{"formula": "SiC", "sg": "P6_3mc", "case": "P_C at the (4,4) quadruple Shockley stacking fault (4SSF) on (0001), 4H polytype, Zhdanov numbers counted towards the Si face, charge +1", "xc": "PBEsol on rescaled r2SCAN geometries (VASP)", "remark": "not checked against measurements; uncertain by about 0.01 eV from the potential step across the fault", "energy change on moving the guest from a bulk cubic site on its lower-energy side of the polar fault to the site nearest the fault plane (negative if bound) [eV]": 0.147, "energy change on moving the guest from a bulk cubic site on its lower-energy side of the polar fault to the lowest-energy site near the fault (negative if bound) [eV]": 0.104}